Computed values

PBEsol+DMFT gives Sr₆RhSb₂ (space group P-62m) a long-time d-shell moment in the paramagnet (maximum over sites) of 0.017 Bohr magnetons, a largest instantaneous d-electron local moment of 0.929 Bohr magnetons and a quasiparticle mass enhancement of 1.005. PBEsol+DMFT gives the (100) surface of WFePt2 (space group I4/mmm) (7.5 Å film) a long-time d-shell moment in the paramagnet (maximum over sites) of 2.381 Bohr magnetons and a largest instantaneous d-electron local moment of 2.660 Bohr magnetons. PBEsol+DMFT predicts that BaFeCuGa5 (space group C2/m) has a long-time d-shell moment in the paramagnet (maximum over sites) of 0.856 Bohr magnetons, a largest instantaneous d-electron local moment of 1.875 Bohr magnetons and a quasiparticle mass enhancement of 1.630. PBEsol+DMFT predicts that the Ge_As× defect in La₂Ni₂GeAs (space group P-6m2) (24-atom cell) has a long-time d-shell moment in the paramagnet (maximum over sites) of 0.097 Bohr magnetons and a largest instantaneous d-electron local moment of 1.012 Bohr magnetons. PBEsol+DMFT gives the (110) surface of Zr3RuO (space group Cmcm) (6.3 Å film) a long-time d-shell moment in the paramagnet (maximum over sites) of 0.050 Bohr magnetons, a largest instantaneous d-electron local moment of 1.516 Bohr magnetons and a quasiparticle mass enhancement of 1.028. PBEsol+DMFT gives a sheet of RhMn3Te8 (space group R-3m) (2 layers) a long-time d-shell moment in the paramagnet (maximum over sites) of 3.190 Bohr magnetons and a largest instantaneous d-electron local moment of 3.407 Bohr magnetons. PBEsol+DMFT gives ScNi2Al3 (space group P63/mmc) a long-time d-shell moment in the paramagnet (maximum over sites) of 0.029 Bohr magnetons and a largest instantaneous d-electron local moment of 0.949 Bohr magnetons. PBEsol+DMFT predicts that the V_La× defect in orthorhombic lanthanum manganese oxide (40-atom cell) has a long-time d-shell moment in the paramagnet (maximum over sites) of 3.563 Bohr magnetons and a largest instantaneous d-electron local moment of 3.727 Bohr magnetons. PBEsol+DMFT gives a neutral Mn vacancy in Mn2GeI6 (space group P-31m) (27-atom cell) (remark: not the ground state) a long-time d-shell moment in the paramagnet (maximum over sites) of 4.851 Bohr magnetons and a largest instantaneous d-electron local moment of 4.866 Bohr magnetons. PBEsol+DMFT gives the (11-20) surface of TiMoC (space group R3m) (6.0 Å film) a long-time d-shell moment in the paramagnet (maximum over sites) of 0.180 Bohr magnetons, a largest instantaneous d-electron local moment of 1.771 Bohr magnetons and a quasiparticle mass enhancement of 1.151. PBEsol+DMFT predicts that Ni₇SiAl₈ (space group Cmmm) (middle pair) has a long-time d-shell moment in the paramagnet (maximum over sites) of 0.039 Bohr magnetons and a largest instantaneous d-electron local moment of 0.942 Bohr magnetons. PBEsol+DMFT gives MoPt15N32 (space group R-3) a long-time d-shell moment in the paramagnet (maximum over sites) of 1.949 Bohr magnetons and a largest instantaneous d-electron local moment of 2.353 Bohr magnetons.